LaAg2Sb2 (space group Cmcm, no. 63) by r2SCAN+rVV10 => plasma frequency 4.12 eV, root mean square (RMS) electron velocity on the Fermi surface 7.30 ×10⁵ m/s, resistivity–mean free path product (ρλ) 23.5 ×10⁻¹⁶ Ω m², lowest plasma frequency ω_p 2.12 eV, ħω_p (max) 5.09 eV, ρλ along the most favorable axis 16.4 ×10⁻¹⁶ Ω m²
Ba3Pb2SbO9 (space group P-1), 121Sb Mössbauer spectrum by r2SCAN => Sb IS vs. InSb 6.47 mm/s, Sb Mössbauer quadrupole coupling constant e²qQ -0.36 mm/s
Ca2Au4AlSi3 (space group P-4m2, no. 115) by r2SCAN => mean atomic volume 19.0 Å3/atom
Hf3SnC (space group Cmcm, no. 63) by r2SCAN => interband imaginary permittivity ε″ at 0.5 eV 43, interband imaginary permittivity ε″ at 0.75 eV 29, interband imaginary permittivity ε″ at 1 eV 18, interband imaginary permittivity ε″ at 1.25 eV 15, interband imaginary permittivity ε″ at 1.5 eV 16, interband imaginary permittivity ε″ at 2 eV 16